First-principles data

- CaY2ZrO6 (R3), Cd substituting for Y (site 2 of 2), 1 in 8: DFT (r2SCAN) substitution energy 8.5 eV
- Co₆Ru₃In₂MgC₃ (C2/m, #12): HISS calculated band gap 0.0 eV
- Ba5SbP2 (Fmmm): OFR2 density of states within about 0.4 eV of the Fermi level 0.539 states/eV per atom
- BiInMg₂ (P4/mmm, #123), tin dopant on a bismuth site (SnBi), 1 out of 8: DFT (r2SCAN) lattice constant a 4.839 Å, lattice constant c 4.227 Å, mean distance from the doped site to its 12 nearest neighbours 3.230 Å, change in volume per atom -0.677 %
- Mg₂GeSi₂O₈ (C2/m, #12), neutral magnesium vacancy (VMg), 26-atom host supercell: DFT (r2SCAN) net spin moment of the cell 2 μB, largest spin moment on one atom 0.734 μB
- ordered Ga₀.₆Al₀.₄As₀.₂P₀.₆Sb₀.₂ (C2, #5): MACE-MPA-0+D3(BJ) (machine-learned potential) formation energy -0.4 eV/atom
- Ba2Pd6SiP (R-3m), neutral Ba interstitial, 30-atom cell: DFT-PBEsol density of states within about 0.4 eV of the Fermi level 0.394 states/eV per atom
- barium metaniobate (Pbam, #55), (100) facet, 9.1 Å thick layer: HSEsol electron affinity 3.2 eV
- Lu4PtCd (F-43m): hybrid DFT (HSE06) calculated gap between filled and empty levels 0.000 eV
- AlPt₂ (Pnma, #62): WC density of states within about 0.4 eV of the Fermi level 0.368 states/eV per atom
- Zn₄Cd₄SeO₇ (R3m, #160), two solute atoms far from each other: PBE0 calculated widest gap near the Fermi level 1.168 eV, calculated gap between filled and empty levels 1.168 eV
- Sn₂VTa₅ (P-4m2, #115), niobium dopant on a vanadium site (Nb_V), 1 out of 4: TM (remark: doubtful: it includes the strain energy of another functional's geometry) substitution energy -0.3 eV
- ordered Sn₀.₁Si₀.₉ (Cm, #8), indium dopant on a silicon site (InSi) (site 4 of 5), 1 out of 45: hybrid DFT (HSE06) (remark: doubtful) substitution energy 1.2 eV
- Be4SeO7 (R3): MACE-MPA-0 (machine-learned potential) (remark: doubtful: the cell and its end members may not have kept one structure) energy of mixing from BeO2 and BeSe2 in the Pa-3 structure -10.71 meV/atom
- Si₃C (P-6m2, #187), (11-20) facet, 6.8 Å thick layer: PET-OMat-S (machine-learned potential) surface energy 0.5 J/m2
- HgI₂Cl (P1, #1), tellurium dopant on an iodine site (TeI) (site 3 of 4), 1 out of 16: rVV10 substitution energy 1.4 eV
- SrSeV₂O₈ (C2/m, #12): DFT (r2SCAN) lattice constant a 8.478 Å, lattice constant b 5.659 Å, lattice constant c 7.299 Å, density 3.764 g/cm³, mean distance to the nearest neighbour 1.801 Å, mean distance from Se to its 6 nearest neighbours 2.003 Å
- TiAl3-type InPd₃ (I4/mmm, #139), antimony dopant on a palladium site (SbPd) (site 2 of 2), 1 out of 24: DFT (r2SCAN) density of states within about 0.4 eV of the Fermi level 0.416 states/eV per atom
- ordered Ba₀.₅Sr₀.₅Ni₂Zn₃ (Amm2, #38): TM density of states within about 0.4 eV of the Fermi level 0.572 states/eV per atom
- Ni₃WMo₂P₃ (Amm2, #38): DFT (r2SCAN) density 9.802 g/cm³, mean distance to the nearest neighbour 2.291 Å, lattice constant a 3.744 Å, lattice constant b 10.02 Å, lattice constant c 5.822 Å, mean distance from W to its 15 nearest neighbours 2.758 Å
- Cu₄Y (Fmmm, #69): r2SCAN+SOC density of states within about 0.4 eV of the Fermi level 0.435 states/eV per atom
- GaPd₂Ba (R-3m, #166), (11-20) facet, 4.4 Å thick layer: hybrid DFT (HSE06) work function 3.5 eV
- Co₄RhTa (F-43m, #216), hafnium dopant on a tantalum site (HfTa), 1 out of 4: DFT (r2SCAN) substitution energy -0.6 eV
- hexagonal perovskite barium nickel trioxide, germanium dopant on an oxygen site (GeO), 1 out of 18: DFT (r2SCAN) net spin moment of the cell 2 μB, largest spin moment on one atom 0.791 μB
- PtY₂Si (Amm2, #38), neutral platinum vacancy (VPt), 24 atoms per supercell, pure elements as reference: GAM (remark: doubtful: it includes the strain energy of another functional's geometry) formation energy 3.0 eV
- Sc5Co2 (C2/c), (110) surface, 10.8 Å film: BEEF-vdW (remark: doubtful: it includes the strain energy of another functional's geometry) surface energy 1.4 J/m2
- WCa₂SeO₈ (P2/c, #13): DFT (r2SCAN) electron effective mass 1.07 m_e
- Zn₂HgSe₂Te (P3m1, #156), (11-20) facet, 4.2 Å thick layer: DFT (r2SCAN) electron affinity 3.6 eV
- Sn₂MgCaO₆ (R3, #146): HSE06+BSE refractive index at 589 nm with excitons 2.033
- ZnGaNO (Pmc21), (010) surface, 11.2 Å film: LAK electron affinity 4.4 eV
- CaTiN2 (Pmmn), (100) surface, 5.4 Å film: DFT-PBEsol calculated smallest direct gap 1.675 eV
- MgSnS2 (Pmmm), neutral S interstitial, 24-atom cell, from the pure elements: DFT (r2SCAN) formation energy 1.2 eV